hydroxylated monoclinic HfO2(001), with 7.6 bridging OH per nm², O atom (bonded to C) of intact adsorbed CO, coverage 0.95 per nm² by PBEsol ΔSCF on r2SCAN+rVV10 geometries (remark: its lab check passed, but had no case like this; less sure, as electrons probably drifted into a level that the hole pulls down) → E_B(O 1s) (adsorbate-free surface E_vac = 0, calibrated to one experimental line) 540.30 eV, ΔBE(O 1s) vs. the substrate peak 4.90 eV
α-quartz SiO2(10-10) with 7.6 vicinal ≡Si-OH per nm², surface O atom (bonded to Si, and to O of the adsorbate; 2.2 Å below the adsorbate-free surface's top heavy atom) beside adsorbed atomic O, adsorbed at a surface density of 0.76 × 10¹⁴ per cm² by r2SCAN ΔSCF on r2SCAN+rVV10 geometries (remark: its lab check passed, but had no case like this; at best metastable, as a reacted form is lower; a bond of the surface opens; less sure, as electrons probably drifted into a level that the hole pulls down) → E_B(O 1s) (adsorbate-free surface E_vac = 0, calibrated to one experimental line) 539.21 eV, ΔBE(O 1s) vs. the substrate peak 1.09 eV, final-state component of the O 1s CLS (referenced to the substrate line) -0.30 eV